Relaxed structures from a DFT study of interstitial O near the interface of amorphous HfO2 on amorphous InGa3Zn2O8

They can include metastable forms and reference structures, such as a clean host or a free molecule. Learned potentials proposed many of the starting structures, and made any amorphous part.

A periodic cell (Ga30Hf40In10O161Zn20, charge -1, net moment 1 μB), relaxed in r2SCAN:
261
Lattice="11 0 0 0 11 0 0 0 25.96" pbc="T T T"
O 6.279 8.378 0.003
Ga 0.84 4.856 0.19
O 0.598 1.324 0.351
Ga 1.801 9.33 0.562
O 4.491 5.742 0.742
O 4.315 10.972 0.651
O 0.553 7.999 0.791
O 3.442 8.442 0.934
Zn 4.759 1.881 0.979
O 10.242 5.824 0.96
In 9.706 2.438 1.087
O 7.649 9.972 1.322
Zn 7.252 0.855 1.722
O 1.8 5.484 1.697
O 7.152 5.837 1.706
Zn 7.065 7.954 1.779
In 9.74 9.825 1.821
O 0.966 10.346 1.909
Ga 1.368 1.261 2.107
O 3.12 2.001 2.135
O 6.227 2.59 2.132
Zn 5.692 4.549 2.116
Ga 4.493 9.75 2.09
Ga 0.48 6.755 2.275
O 9.02 7.782 2.313
O 0.542 2.993 2.371
O 9.306 0.864 2.475
Ga 8.859 5.611 2.539
In 3.449 6.727 2.526
O 8.901 3.722 2.589
Zn 2.577 3.805 2.673
O 5.234 8.049 2.87
O 5.731 0.044 3.026
O 1.671 7.85 3.157
O 4.196 4.808 3.361
O 3.261 10.182 3.378
Zn 7.551 2.864 3.649
O 10.555 5.782 3.581
Zn 3.989 0.99 3.674
Ga 1.451 9.654 3.724
Ga 0.105 4.027 3.881
O 10.293 9.635 3.958
O 1.163 0.731 4.061
O 8.084 6.105 4.265
In 10.084 0.779 4.507
In 9.087 7.943 4.496
Ga 6.738 10.704 4.502
O 1.846 4.128 4.56
Ga 5.555 7.918 4.706
O 7.167 8.949 4.679
O 8.026 1.022 4.944
O 3.348 6.716 4.853
O 6.499 3.66 4.993
O 10.235 2.921 5.064
Ga 3.397 4.912 5.176
O 3.673 1.903 5.274
Ga 7.162 5.236 5.577
O 1.599 9.3 5.584
O 5.923 6.564 5.861
O 4.407 8.817 5.906
O 5.916 0.311 6.043
In 1.914 1.134 6.048
Ga 2.728 7.948 6.032
Zn 5.096 2.842 6.107
O 10.792 0.243 6.541
O 9.773 7.855 6.457
Ga 7.554 1.117 6.806
Ga 10.514 3.33 6.836
O 4.073 4.43 6.838
Zn 0.065 9.25 6.751
Ga 4.764 10.268 6.986
O 8.094 5.039 7.161
O 10.673 5.089 7.256
O 1.072 2.491 7.407
O 3.133 10.99 7.444
O 6.406 2.392 7.511
Zn 5.747 7.472 7.531
O 9.136 2.246 7.58
Ga 9.243 6.49 7.603
O 2.123 7.378 7.689
O 8.309 10.745 7.887
O 5.88 9.379 8.098
Ga 9.995 0.583 8.223
Zn 1.023 5.822 8.307
O 7.639 7.361 8.36
In 7.793 3.611 8.716
O 0.533 9.836 8.679
Ga 4.262 4.67 8.758
Ga 7.629 9.199 8.811
O 4.633 6.602 8.893
Zn 5.459 1.727 9.028
Ga 2.346 10.347 8.991
Zn 1.874 2.571 9.118
O 3.844 2.878 9.219
O 10.373 6.869 9.168
Ga 2.918 7.315 9.45
O 6.058 4.538 9.607
O 2.451 5.407 9.631
O 3.521 9.076 9.612
O 9.995 0.961 10.034
O 7.195 1.983 10.04
Ga 10.857 8.685 10.019
O 2.118 0.772 10.091
O 9.076 9.237 10.104
O 4.851 0.417 10.205
In 6.455 6.526 10.226
O 9.045 4.186 10.3
O 6.557 8.771 10.47
Ga 9.678 5.881 10.625
O 1.424 7.821 10.634
O 0.984 3.155 10.695
Ga 4.952 9.675 10.68
Ga 8.385 0.892 10.964
Zn 0.598 0.516 11.188
O 8.27 6.819 11.236
In 3.736 1.799 11.344
Ga 1.854 4.646 11.433
Zn 6.856 3.111 11.647
O 3.58 3.906 11.745
O 0.061 5.388 11.716
Ga 8.069 8.748 11.692
O 5.1 6.694 11.836
O 0.17 9.638 11.866
In 10.193 3.192 11.955
O 7.87 10.619 12.164
O 8.387 2.112 12.425
O 4.646 9.438 12.436
O 5.682 1.464 12.504
Ga 4.692 5.09 12.533
Ga 1.181 8.067 12.519
O 10.946 1.336 12.815
O 2.776 0.89 12.931
O 2.182 6.368 12.893
O 6.272 4.256 12.996
Zn 5.742 8.022 13.21
O 1.333 3.755 13.298
O 10.636 7.45 13.441
O 7.633 8.216 13.387
Zn 10.282 10.452 13.4
Zn 3.502 10.213 13.676
O 9.739 4.226 13.806
Hf 0.279 5.55 13.861
Hf 7.275 0.875 13.994
Hf 1.507 1.955 14.059
O 2.133 8.673 14.091
O 4.301 5.281 14.393
Zn 8.932 7.435 14.563
Hf 3.171 6.948 14.739
O 8.85 10.758 14.664
O 5.666 2.128 14.791
Hf 5.786 4.114 15.05
O 4.921 7.977 14.971
O 0.483 10.841 15.047
O 8.364 2.206 15.286
O 6.071 10.676 15.264
O 1.662 5.673 15.398
O 2.94 2.417 15.512
O 7.367 5.153 15.607
O 10.074 5.989 15.614
O 3.289 10.591 15.563
O 0.287 2.282 15.686
Hf 9.152 4.099 15.795
Hf 9.855 0.89 16.037
Hf 4.547 1.038 16.136
Hf 1.532 9.515 16.139
O 7.93 7.95 16.162
Hf 6.142 8.922 16.426
O 2.664 7.708 16.625
O 10.968 8.155 16.714
O 5.409 4.022 17.039
Hf 1.766 3.025 17.129
O 10.939 4.165 17.069
Hf 0.67 6.258 17.081
O 10.06 10.436 17.461
O 5.906 1.251 17.626
O 5.459 7.233 17.555
O 8.425 4.315 17.714
Hf 9.109 8.545 17.74
O 9.471 1.885 17.845
Hf 6.839 5.672 17.806
O 3.458 1.939 17.909
O 7.457 9.747 17.912
O 4.91 9.755 17.94
O 2.107 10.143 17.897
O 2.164 4.845 18.027
Hf 3.661 8.117 18.436
O 0.988 1.805 18.535
O 8.225 6.893 18.686
Hf 5.25 2.896 18.796
Hf 10.016 3.685 18.893
O 10.734 5.802 18.911
O 1.632 7.547 18.998
Hf 10.047 0.47 19.208
Hf 6.379 10.982 19.227
Hf 2.639 0.538 19.316
O 6.057 4.814 19.432
O 10.117 8.483 19.545
O 3.817 6.495 19.684
O 6.886 2.133 19.794
Hf 1.757 5.648 19.919
O 4.593 0.962 20.002
O 3.219 9.457 20.101
O 8.348 10.845 20.119
O 0.734 10.833 20.176
O 0.697 3.929 20.329
O 8.821 4.567 20.263
O 9.814 2.122 20.443
O 4.165 3.476 20.436
Hf 9.446 6.537 20.442
Hf 0.944 8.812 20.516
O 6.12 9.782 20.945
O 2.326 1.647 21.128
Hf 4.72 5.353 21.18
Hf 7.591 3.285 21.279
O 0.386 6.826 21.274
O 8.033 7.716 21.316
Hf 0.512 2.315 21.524
O 2.634 5.613 21.749
Hf 8.091 9.659 21.803
Hf 4.343 9.068 21.867
O 10.251 9.496 21.94
Hf 4.181 2.029 21.994
O 6.615 4.922 21.991
O 5.28 7.207 22.019
O 2.259 8.465 22.164
O 6.2 2.157 22.495
O 9.119 5.741 22.468
O 4.188 10.98 22.522
O 8.675 2.834 22.935
O 4.213 3.987 22.906
Hf 7.221 6.697 22.947
O 0.434 3.491 23.126
Hf 1.606 6.782 23.078
O 0.415 0.94 23.225
O 7.202 8.721 23.497
O 8.655 10.78 23.5
Hf 10.64 10.165 23.751
Hf 9.62 4.405 23.88
O 3.141 1.724 24.029
O 0.28 8.209 23.963
O 4.273 8.931 24.02
Hf 7.084 2.201 24.394
O 3.079 6.374 24.408
O 0.287 5.798 24.516
O 5.768 5.967 24.465
Hf 3.899 10.866 24.56
O 6.054 0.318 24.662
Hf 1.24 2.197 24.655
O 8.455 6.551 24.736
Hf 4.119 4.489 24.792
O 1.917 10.273 24.965
O 8.005 3.922 25.072
Hf 7.47 9.97 25.152
O 5.401 3.004 25.398
Hf 10.162 7.361 25.406
Hf 4.608 7.456 25.374
O 10.644 3.504 25.527
O 2.302 3.836 25.471
O 9.578 9.416 25.526
Zn 7.16 5.475 25.808
O 8.187 1.275 25.878

A periodic cell (Ga30Hf40In10O161Zn20, charge -2), relaxed in r2SCAN:
261
Lattice="11 0 0 0 11 0 0 0 25.96" pbc="T T T"
O 6.292 8.38 0.002
Ga 0.85 4.854 0.194
O 0.618 1.331 0.344
Ga 1.816 9.325 0.566
O 4.328 10.976 0.647
O 4.502 5.75 0.749
O 0.585 7.979 0.773
O 3.461 8.445 0.939
Zn 4.766 1.885 0.986
O 10.252 5.817 0.965
In 9.713 2.446 1.086
O 7.653 9.979 1.326
Zn 7.258 0.864 1.718
O 1.814 5.485 1.699
O 7.163 5.842 1.71
Zn 7.085 7.958 1.78
In 9.748 9.837 1.817
O 0.967 10.347 1.894
Ga 1.378 1.264 2.109
O 3.133 2.007 2.147
O 6.239 2.593 2.128
Ga 4.511 9.758 2.09
Zn 5.71 4.554 2.151
Ga 0.49 6.755 2.271
O 9.05 7.791 2.3
O 0.552 2.999 2.363
O 9.321 0.87 2.468
Ga 8.871 5.612 2.541
In 3.46 6.743 2.541
O 8.901 3.725 2.589
Zn 2.6 3.814 2.679
O 5.26 8.058 2.871
O 5.733 0.049 3.032
O 1.67 7.86 3.151
O 4.204 4.833 3.373
O 3.255 10.186 3.352
O 10.566 5.783 3.582
Zn 3.974 0.982 3.698
Zn 7.567 2.843 3.662
Ga 1.448 9.661 3.723
Ga 0.129 4.03 3.88
O 10.319 9.645 3.941
O 1.176 0.729 4.059
O 8.093 6.139 4.252
In 10.1 0.784 4.509
In 9.146 7.949 4.502
Ga 6.767 10.716 4.493
O 1.866 4.141 4.552
Ga 5.619 7.94 4.702
O 7.224 8.966 4.663
O 8.031 1.064 4.911
O 6.467 3.691 4.945
O 3.327 6.74 4.862
O 10.259 2.922 5.054
Ga 3.391 4.949 5.197
O 3.658 1.85 5.321
Ga 7.178 5.239 5.551
O 1.638 9.333 5.591
O 5.93 6.564 5.848
O 4.449 8.864 5.838
O 5.949 0.31 6.035
In 1.923 1.015 6.103
Zn 5.06 2.875 6.095
Ga 2.789 7.995 6.054
O 10.814 0.192 6.527
O 9.845 7.861 6.457
Ga 7.538 1.167 6.793
Ga 10.552 3.342 6.826
O 4.065 4.466 6.856
Zn 0.174 9.212 6.863
Ga 4.83 10.254 6.987
O 8.155 5.025 7.098
O 10.761 5.105 7.203
O 1.065 2.432 7.417
O 9.133 2.26 7.507
O 6.373 2.442 7.468
O 3.19 10.904 7.483
Ga 9.301 6.473 7.581
Zn 5.8 7.389 7.56
O 2.236 7.411 7.729
O 8.303 10.745 7.803
Ga 9.975 0.62 8.14
O 5.901 9.303 8.085
Zn 1.089 5.845 8.294
O 7.687 7.319 8.337
In 7.795 3.633 8.688
Ga 7.674 9.169 8.731
O 0.754 9.785 8.716
Ga 4.265 4.674 8.806
Zn 5.442 1.746 9.043
O 4.688 6.595 8.957
Zn 1.857 2.579 9.138
O 10.452 6.883 9.121
O 3.837 2.897 9.235
Ga 2.587 10.386 9.151
Ga 2.961 7.321 9.532
O 2.495 5.438 9.649
O 6.082 4.517 9.668
O 10.051 0.92 9.925
O 7.218 1.925 9.861
O 4.639 0.317 9.971
Ga 10.923 8.694 9.985
O 3.569 9.019 9.967
O 9.121 9.195 9.974
O 2.102 0.82 10.15
O 9.192 4.237 10.094
In 6.457 6.493 10.316
O 6.591 8.721 10.473
Ga 9.751 5.896 10.572
O 1.037 3.237 10.703
O 1.413 7.779 10.708
Ga 5.112 9.765 10.767
Ga 8.446 0.981 10.857
Zn 0.569 0.41 11.151
O 8.328 6.806 11.226
In 3.716 1.809 11.41
Ga 1.914 4.697 11.477
Zn 6.795 3.045 11.62
Ga 8.177 8.721 11.594
O 0.091 5.426 11.73
O 3.614 3.938 11.806
In 10.246 3.266 11.94
O 0.011 9.594 11.872
O 5.154 6.674 11.989
O 7.912 10.613 11.964
O 5.663 1.516 12.206
O 8.47 2.257 12.18
Ga 1.114 8.094 12.545
O 10.86 1.272 12.692
Ga 4.743 5.029 12.728
O 5.153 9.852 12.665
O 2.23 6.245 12.93
O 2.672 0.857 12.97
O 6.348 4.203 13.053
Zn 5.885 7.941 13.301
Zn 9.896 10.63 13.279
O 1.192 3.634 13.353
O 7.757 8.334 13.354
O 10.681 7.433 13.531
Hf 6.52 0.341 13.584
Zn 3.444 10.165 13.636
O 9.628 4.417 13.769
Hf 0.3 5.519 13.884
O 2.205 8.639 13.984
Hf 1.254 1.8 14.13
O 8.405 0.077 14.481
O 4.433 5.164 14.569
Zn 8.948 7.396 14.585
Hf 3.223 6.789 14.746
O 5.362 1.893 14.787
O 4.919 7.915 14.952
Hf 6.166 3.782 15.075
O 0.229 10.909 15.072
O 5.794 10.498 15.311
O 10.623 2.398 15.367
O 1.686 5.611 15.448
O 7.912 2.607 15.469
O 3.108 10.567 15.517
O 2.58 2.263 15.651
O 7.394 5.278 15.671
O 10.148 6.029 15.683
Hf 9.244 4.127 15.795
Hf 9.375 1.004 15.963
O 7.914 8.03 16.128
Hf 1.406 9.575 16.095
Hf 4.411 0.918 16.227
Hf 6.055 8.84 16.486
O 2.585 7.714 16.599
O 10.917 8.207 16.761
O 5.519 3.951 17.039
O 0.035 4.115 17.093
Hf 0.706 6.33 17.096
Hf 1.823 3.106 17.291
O 9.778 10.505 17.392
O 5.88 1.19 17.647
O 5.381 7.199 17.58
O 8.501 4.401 17.734
Hf 6.841 5.632 17.736
Hf 9.042 8.56 17.754
O 9.364 1.944 17.853
O 4.729 9.768 17.872
O 1.928 10.233 17.86
O 3.458 1.96 17.999
O 7.303 9.652 18.002
O 2.257 4.92 18.095
Hf 3.595 8.098 18.416
O 0.913 1.822 18.555
O 8.195 6.898 18.683
Hf 5.277 2.888 18.792
Hf 10.017 3.69 18.889
O 10.749 5.806 18.906
O 1.601 7.564 19.001
Hf 10.044 0.504 19.127
Hf 2.615 0.503 19.348
Hf 6.377 10.997 19.275
O 6.054 4.797 19.431
O 10.101 8.502 19.541
O 6.892 2.114 19.803
O 3.801 6.553 19.754
O 4.589 0.933 20.041
Hf 1.74 5.671 19.962
O 3.156 9.483 20.082
O 8.362 10.846 20.109
O 0.694 10.858 20.201
O 0.713 3.925 20.33
O 8.832 4.571 20.28
O 9.788 2.124 20.438
O 4.177 3.466 20.443
Hf 9.428 6.542 20.416
Hf 0.905 8.833 20.528
O 6.116 9.773 20.973
O 2.319 1.645 21.121
Hf 4.735 5.345 21.169
Hf 7.601 3.285 21.274
O 0.371 6.837 21.282
O 8.032 7.72 21.316
Hf 0.492 2.295 21.507
O 2.625 5.6 21.779
Hf 8.103 9.662 21.798
Hf 4.327 9.048 21.864
Hf 4.183 2.02 21.986
O 6.624 4.921 21.994
O 5.288 7.203 22.041
O 10.257 9.483 21.953
O 2.256 8.463 22.162
O 6.201 2.15 22.493
O 9.12 5.748 22.472
O 4.168 10.963 22.519
O 8.668 2.837 22.939
O 4.225 3.985 22.908
Hf 7.229 6.698 22.95
O 0.417 3.478 23.113
Hf 1.607 6.783 23.089
O 0.424 0.932 23.223
O 7.235 8.718 23.506
O 8.667 10.785 23.5
Hf 10.647 10.163 23.761
Hf 9.62 4.41 23.879
O 3.144 1.719 24.026
O 0.278 8.207 23.97
O 4.287 8.925 24.014
Hf 7.085 2.2 24.389
O 3.083 6.382 24.419
O 0.29 5.795 24.518
O 5.777 5.962 24.472
Hf 1.244 2.204 24.644
Hf 3.903 10.861 24.556
O 6.059 0.314 24.65
O 8.463 6.534 24.746
Hf 4.13 4.491 24.788
O 1.927 10.259 24.962
O 8.013 3.913 25.082
Hf 7.478 9.976 25.153
O 5.404 3.001 25.395
Hf 10.165 7.359 25.414
Hf 4.62 7.453 25.382
O 10.651 3.507 25.524
O 2.309 3.839 25.463
O 9.587 9.417 25.534
Zn 7.163 5.462 25.816
O 8.192 1.268 25.872

A periodic cell (Ga30Hf40In10O161Zn20, charge -2), relaxed in r2SCAN:
261
Lattice="11 0 0 0 11 0 0 0 25.96" pbc="T T T"
O 6.327 8.351 0.014
Ga 0.903 4.828 0.191
O 0.667 1.328 0.373
Ga 1.842 9.339 0.559
O 4.545 5.739 0.745
O 4.3 10.985 0.666
O 0.575 8.026 0.808
O 10.303 5.819 0.947
O 3.484 8.453 0.915
Zn 4.785 1.885 0.996
In 9.755 2.442 1.097
O 7.705 9.954 1.333
Zn 7.303 0.856 1.718
O 1.866 5.503 1.675
O 7.211 5.863 1.711
Zn 7.1 7.967 1.809
In 9.797 9.815 1.834
O 1.057 10.361 1.931
Ga 1.425 1.303 2.13
O 6.246 2.625 2.135
Zn 5.733 4.576 2.083
Ga 4.528 9.785 2.104
O 3.183 2.029 2.195
Ga 0.54 6.764 2.265
O 9.062 7.776 2.338
O 0.607 3.042 2.378
O 9.363 0.863 2.473
Ga 8.919 5.603 2.542
In 3.499 6.771 2.482
O 8.907 3.717 2.563
Zn 2.672 3.848 2.712
O 5.26 8.097 2.869
O 5.787 0.077 2.99
O 1.729 7.866 3.145
O 4.272 4.91 3.379
O 3.365 10.176 3.485
Zn 7.557 2.867 3.646
O 10.617 5.795 3.556
Ga 1.518 9.681 3.721
Zn 4.07 1.022 3.751
Ga 0.198 4.072 3.898
O 10.309 9.658 3.977
O 1.2 0.777 4.059
O 8.201 6.046 4.296
In 10.11 0.81 4.519
In 9.079 7.955 4.495
Ga 6.777 10.68 4.474
O 1.931 4.292 4.554
Ga 5.479 7.92 4.734
O 7.135 8.913 4.665
O 3.502 6.92 4.85
O 8.041 1.012 4.934
O 10.283 2.966 5.043
O 6.6 3.569 5.106
Ga 3.505 5.062 5.19
O 3.71 2.006 5.3
Ga 7.23 5.189 5.563
O 1.601 9.325 5.558
O 5.942 6.472 5.712
O 5.893 0.253 5.972
In 1.907 1.318 6.041
Ga 2.777 8.067 6.08
Zn 5.042 2.984 6.279
O 4.59 8.703 6.339
O 9.712 7.949 6.464
O 10.848 0.379 6.559
Zn 0.025 9.348 6.688
Ga 7.479 1.139 6.783
Ga 10.454 3.42 6.823
O 4.108 4.618 6.86
Ga 4.745 10.402 7.104
O 10.488 5.204 7.173
O 3.02 0.005 7.344
O 7.902 5.215 7.302
O 1.085 2.735 7.355
Zn 5.568 7.087 7.448
O 6.34 2.342 7.592
O 9.117 2.336 7.594
Ga 9.057 6.668 7.627
O 2.02 7.522 7.654
O 8.349 10.785 7.775
Zn 0.872 5.964 8.134
O 7.344 7.675 8.222
Ga 9.981 0.633 8.27
O 0.364 9.866 8.633
O 5.783 10.468 8.594
In 7.707 3.615 8.719
Ga 7.417 9.464 8.836
Ga 2.185 10.401 8.89
O 4.511 6.658 8.995
Zn 1.813 2.662 9.081
O 3.829 2.845 9.145
Zn 5.482 1.536 9.217
Ga 4.192 4.679 9.168
O 10.178 6.936 9.175
Ga 2.795 7.452 9.399
O 2.212 5.558 9.469
O 3.453 9.225 9.553
O 6.097 4.676 9.661
O 1.923 0.848 9.899
Ga 10.687 8.768 10.013
O 10.006 1.046 10.096
O 7.202 2.052 10.107
O 8.914 9.393 10.083
In 6.38 6.712 10.206
O 8.884 4.176 10.461
O 6.413 8.9 10.481
O 1.315 7.918 10.576
Ga 9.569 5.888 10.664
Ga 4.829 9.917 10.718
O 4.814 0.731 10.818
O 1.326 3.205 10.886
Ga 8.381 0.962 11.003
O 3.704 4.476 11.183
O 8.216 6.944 11.179
Ga 1.86 5.001 11.299
Zn 0.743 0.494 11.384
In 3.418 2.154 11.359
Zn 7.275 3.517 11.631
O 0 5.359 11.648
Ga 7.956 8.868 11.677
O 0.013 9.629 11.84
O 5.278 6.713 11.943
In 10.358 3.127 12.109
O 7.734 10.717 12.197
O 4.501 9.377 12.425
O 8.373 2.106 12.518
Ga 4.824 5.065 12.493
Ga 1.083 8.107 12.483
O 2.381 0.673 12.616
O 2.053 6.391 12.759
O 10.961 1.344 13.023
O 6.15 3.953 13.053
Zn 5.717 8.1 13.234
O 3.752 2.752 13.347
O 10.575 7.453 13.418
O 7.614 8.323 13.38
Zn 10.284 10.492 13.436
O 1.1 3.732 13.477
Zn 3.319 10.259 13.541
O 9.457 4.411 13.607
Hf 0.169 5.526 13.84
O 2.079 8.668 14.045
Hf 7.447 0.875 14.058
Hf 1.972 2.051 14.107
O 4.195 5.351 14.229
Zn 8.994 7.64 14.512
Hf 3.123 6.962 14.646
O 8.834 10.717 14.778
O 5.822 1.825 14.954
Hf 5.045 3.678 15.004
O 4.891 7.925 14.976
O 0.263 10.473 15.113
O 6.145 10.433 15.229
O 8.599 2.191 15.268
O 1.605 5.753 15.297
O 3.039 10.945 15.357
Hf 8.687 4.228 15.517
O 6.887 4.982 15.556
O 10.005 5.858 15.61
O 3.187 2.9 15.7
O 0.787 1.88 15.847
Hf 10.021 0.88 16.057
O 8.017 7.861 16.144
Hf 1.511 9.423 16.157
Hf 4.765 0.551 16.265
Hf 6.186 8.725 16.365
O 2.679 7.681 16.579
O 10.956 8.054 16.771
O 0.038 4.002 17.021
Hf 0.604 6.104 17.012
O 5.286 3.888 17.099
Hf 1.869 2.948 17.253
O 4.74 9.765 17.466
O 10.002 10.391 17.534
O 8.419 4.306 17.553
O 5.446 7.186 17.593
O 6.051 1.14 17.728
Hf 6.714 5.525 17.718
Hf 9.086 8.476 17.79
O 9.552 1.825 17.86
O 2.126 10.07 17.905
O 3.505 1.731 17.952
O 2.175 4.875 18.003
O 7.357 9.588 18.025
Hf 3.644 8.093 18.386
O 1.035 1.695 18.717
O 8.178 6.795 18.659
Hf 5.268 2.779 18.808
Hf 9.998 3.644 18.757
O 10.731 5.761 18.87
O 1.668 7.561 19.057
Hf 10.191 0.459 19.231
Hf 6.578 0.007 19.363
Hf 2.715 0.425 19.371
O 6.039 4.723 19.411
O 10.081 8.384 19.59
O 3.831 6.441 19.654
O 6.984 2.094 19.846
Hf 1.778 5.64 19.888
O 3.497 9.425 20.025
O 4.707 0.908 20.058
O 8.79 4.495 20.144
O 0.817 10.698 20.231
O 8.479 10.809 20.184
O 0.728 3.913 20.266
O 4.166 3.403 20.432
Hf 9.409 6.434 20.377
O 9.842 2.107 20.474
Hf 0.869 8.708 20.561
O 6.233 9.758 21.012
Hf 4.748 5.291 21.117
O 2.385 1.567 21.167
Hf 7.7 3.238 21.314
O 0.371 6.734 21.298
O 8.082 7.649 21.345
Hf 0.584 2.338 21.472
O 2.666 5.554 21.724
Hf 4.427 9.016 21.848
Hf 8.174 9.589 21.853
Hf 4.242 1.981 21.998
O 6.635 4.862 21.961
O 5.328 7.149 22.004
O 10.301 9.418 21.995
O 2.328 8.397 22.087
O 9.102 5.579 22.404
O 6.258 2.117 22.522
O 4.242 10.928 22.53
O 4.256 3.946 22.897
Hf 7.249 6.618 22.923
O 8.724 2.769 23.003
O 0.484 3.471 23.111
Hf 1.669 6.729 23.051
O 0.445 0.922 23.226
O 7.261 8.657 23.526
O 8.712 10.736 23.529
Hf 10.716 10.145 23.781
Hf 9.662 4.377 23.895
O 3.192 1.687 24.035
O 0.388 8.187 23.982
O 4.303 8.893 24.021
Hf 7.127 2.175 24.416
O 3.14 6.337 24.395
O 0.347 5.768 24.503
O 5.828 5.936 24.471
Hf 1.286 2.167 24.64
Hf 3.946 10.834 24.555
O 6.094 0.275 24.695
O 8.553 6.485 24.684
Hf 4.169 4.459 24.768
O 1.934 10.268 24.951
O 8.046 3.899 25.102
Hf 7.523 9.931 25.161
O 5.439 2.981 25.404
Hf 10.234 7.333 25.389
Hf 4.663 7.431 25.366
O 10.702 3.482 25.529
O 2.357 3.81 25.464
O 9.636 9.385 25.536
Zn 7.237 5.479 25.815
O 8.234 1.255 25.9
